LaIr2Al2 in I4/mmm / MACE-MPA-0 (machine-learned potential) / bulk elastic modulus 102 GPa
K2PdH6 in Fm-3m / PET-OMAD-S (machine-learned potential) / bulk elastic modulus 16 GPa
tetragonal Fe5S4 in #87 / PET-OMat-S (machine-learned potential) / bulk elastic modulus 13 GPa
orthorhombic TaVIr2O8 in #71 / SevenNet-0 (machine-learned potential) / bulk elastic modulus 215 GPa
tetragonal Be2CuInS4 in #121 / PET-MAD-S 1.6 (machine-learned potential) / bulk elastic modulus 84 GPa
tetragonal YLuH4 in #129, (2+2) SL / GGA-PBEsol / bulk elastic modulus 93 GPa
Ga3Al4P3As4 in R3m / GGA-PBEsol / bulk elastic modulus 77 GPa
tetragonal PdPtNi2GeSi in #99 / GGA-PBEsol / bulk elastic modulus 210 GPa
Ga4BSb5 in Imm2 / GGA-PBEsol / bulk elastic modulus 58 GPa
rhombohedral Mg2LaTaO6 in #148 / GGA-PBEsol / bulk elastic modulus 156 GPa
trigonal scandium oxysulphide in #164 / GGA-PBEsol / bulk elastic modulus 149 GPa
tetragonal Zr3AgZn2 in #123 / GGA-PBEsol / bulk elastic modulus 118 GPa